Calculated properties

1. BaSr2CaS4 (Cmmm), -3% biaxial strain in the (001) plane, other dimensions held: PBEsol hole mass (harmonic mean over directions) 0.485 m_e, energy relative to the unstrained cell 21.74 meV/atom, mean in-plane stress, positive in tension -4.428 GPa